Computed values

Q: What does r²SCAN give for a trigonal Co2Ga2Ge(10-10) slab (P-3m1) (13.7 Å thick film)?
A: The work function is 4.6 eV.

Q: What does PBEsol give for a two-dimensional (2D) nanosheet of Zr3TaSe8?
A: The work function is 5.1 eV.

Q: What does HISS give for a monoclinic TiNb10(001) slab (C2/m) (6.2 Å thick film)?
A: The work function is 3.8 eV.

Q: What does HSE12s give for a monoclinic Y8IrZn2(100) slab (C2/m) (8.4 Å thick film)?
A: The work function is 3.2 eV.

Q: What does TM give for the (001) surface of Pd4As (P-421c) (11.3 Å film)?
A: The work function is 4.7 eV.

Q: What does PBEsol give for a (001) thin film of Ti2As (thickness ~14 Å, Nb replacing the outermost Ti atoms)?
A: The work function is 3.6 eV.

Task: estimate the SOGGA result for a rhombohedral Zr4CuC2N(11-20) slab (R-3m) (6.6 Å thick film).
Answer: work function 3.0 eV

Q: What does r²SCAN+SOC give for a tetragonal ScNbGe(001) slab (I4/mmm) (22.2 Å thick film)?
A: The work function is 2.9 eV.

Q: What does HISS give for a tetragonal V5GaAl2(100) slab (I4/mmm) (3.7 Å thick film)?
A: The work function is 4.3 eV.

Task: estimate the HSE06 result for a (100) thin film of ScAuAg (thickness ~9 Å, Zn replacing the outermost Ag atoms).
Answer: work function 3.6 eV

Task: estimate the r²SCAN result for the (101) surface of L10 AuCu (P4/mmm) (6.6 Å film).
Answer: work function 4.9 eV

Task: estimate the PBEsol result for a tetragonal Mg2Sc2Co(001) slab (I4/mmm) (10.0 Å thick film).
Answer: work function 3.4 eV

Q: What does mBEEF give for a neutral tellurium vacancy (V_Te) (next to 2 Ti and 1 Zr) in a sheet of ZrTi3Te8 (36 atoms/cell)?
A: The work function is 5.0 eV.

Q: What does PBEsol give for the (101) surface of Zr4NiAg (P4/mcc) (6.2 Å film)?
A: The work function is 3.6 eV.

Task: estimate the PBEsol result for a MgZn2-type KNa2(10-10) slab (19.0 Å thick film).
Answer: work function 2.5 eV

Task: estimate the r²SCAN+D3(BJ) result for an orthorhombic Ag2CuSn(100) slab (Pmmn) (9.2 Å thick film).
Answer: work function 4.5 eV

Task: estimate the v2-sregTM result for a (010) thin film of La3In2 (slab thickness of about 7 Å).
Answer: work function 4.1 eV

Task: estimate the LDA result for a cubic RhNiZn2(110) slab (Fm-3m) (8.2 Å thick film).
Answer: work function 5.0 eV

Task: estimate the optB88-vdW result for an orthorhombic La3Ni3Ge2(010) slab (Cmcm) (10.3 Å thick film).
Answer: work function 1.8 eV

Task: estimate the HSE06 result for the (010) surface of FeNi5 (Cmmm) (20.8 Å film) (remark: doubtful).
Answer: work function 4.2 eV

Q: What does r²SCAN give for a rhombohedral Mn2ZnC(11-20) slab (R-3m) (7.0 Å thick film) (remark: doubtful)?
A: The work function is 4.1 eV.

Task: estimate the MS-B86bl result for a rhombohedral V3Mo2(11-20) slab (R-3m) (8.5 Å thick film).
Answer: work function 4.5 eV

Task: estimate the LDA result for an orthorhombic Ni2GeSi(010) slab (Pmc21) (11.3 Å thick film).
Answer: work function 4.4 eV

Q: What does r²SCAN+D3(BJ) give for a tetragonal VPd2Zn(110) slab (P4/mmm) (7.7 Å thick film)?
A: The work function is 4.5 eV.